Compound	Space group	Case	Method	Remark	Result
Nb2V3Mo	R-3m	-	r2SCAN+rVV10	-	near-Fermi-level density of states (DOS, window half-width ≈ 0.2 eV) 0.696 states/eV per atom
orthorhombic MoPtGa	Cmmm	-1% uniaxial deformation along [100]	HISS+SOC	-	near-Fermi-level density of states (DOS, window half-width ≈ 0.2 eV) 0.359 states/eV per atom
Ba2SnBi5	I4mm	-	BLYP	-	near-Fermi-level density of states (DOS, window half-width ≈ 0.2 eV) 0.463 states/eV per atom
tetragonal Mg2Y3	P4/mmm	at 4.5 GPa	r2SCAN meta-GGA	-	near-Fermi-level density of states (DOS, window half-width ≈ 0.2 eV) 1.192 states/eV per atom
cubic Mg2Sc6O	Fm-3m	at 6 GPa	r2SCAN meta-GGA	-	near-Fermi-level density of states (DOS, window half-width ≈ 0.2 eV) 0.873 states/eV per atom
D022 niobium trialuminide	I4/mmm	+0.75% shear, axes [100] and [001]	r2SCAN meta-GGA	-	near-Fermi-level density of states (DOS, window half-width ≈ 0.2 eV) 0.147 states/eV per atom; strain energy 0.319 meV atom⁻¹; σ_shear 0.866 GPa
tetragonal MnCo5Ga4	P4/mmm	-	WC	-	near-Fermi-level density of states (DOS, window half-width ≈ 0.2 eV) 0.583 states/eV per atom; spin polarisation in the vicinity of the Fermi level 45.30 %; highest spin moment of any atom 2.737 Bohr magnetons
Ti4GaSn	P-6m2	+1% biaxial strain in the (0001) plane	MS-PBEl	-	near-Fermi-level density of states (DOS, window half-width ≈ 0.2 eV) 0.979 states/eV per atom; strain energy 3.335 meV atom⁻¹; average in-plane stress (σ_xx + σ_yy)/2 (tensile > 0) 3.104 GPa
tetragonal Cr5Ir	P4/mmm	at 4 GPa	r2SCAN meta-GGA	doubtful	near-Fermi-level density of states (DOS, window half-width ≈ 0.2 eV) 0.540 states/eV per atom; spin polarisation in the vicinity of the Fermi level 57.55 %; highest spin moment of any atom 1.938 Bohr magnetons
orthorhombic Ti2Sb2TeSe	Imm2	at 1.5 GPa	DFT (PBEsol)	-	near-Fermi-level density of states (DOS, window half-width ≈ 0.2 eV) 0.189 states/eV per atom
tetragonal SrAu4Sb4	I4/m	keeping the SrAu4Bi4 lattice	DFT (PBEsol)	-	near-Fermi-level density of states (DOS, window half-width ≈ 0.2 eV) 0.345 states/eV per atom
cubic MoPt3	Pm-3m	(001)-plane biaxial strain: +0.75%	AM05	-	near-Fermi-level density of states (DOS, window half-width ≈ 0.2 eV) 1.246 states/eV per atom; Fermi-surface average of v_F 2.906 10⁵ m/s; spin polarisation in the vicinity of the Fermi level 8.15 %; highest spin moment of any atom 1.104 Bohr magnetons; strain energy 1.623 meV atom⁻¹; average in-plane stress (σ_xx + σ_yy)/2 (tensile > 0) 2.478 GPa
cubic TiAuF6	Fm-3m	keeping the HfAuF6 lattice	TPSS	-	near-Fermi-level density of states (DOS, window half-width ≈ 0.2 eV) 0.731 states/eV per atom
monoclinic TaNb4	C2/m	keeping the ZrNb4 lattice	r2SCAN+rVV10	-	near-Fermi-level density of states (DOS, window half-width ≈ 0.2 eV) 1.476 states/eV per atom
tetragonal LuNb2Al4	I4/mmm	-	LDA+U	-	near-Fermi-level density of states (DOS, window half-width ≈ 0.2 eV) 0.499 states/eV per atom
K2TaAlO6	Fm-3m	-4.5% uniaxial strain along [001], other dimensions held	r2SCAN+SOC	-	near-Fermi-level density of states (DOS, window half-width ≈ 0.2 eV) 0.576 states/eV per atom; strain energy 27.00 meV atom⁻¹; tension-positive uniaxial stress -17.73 GPa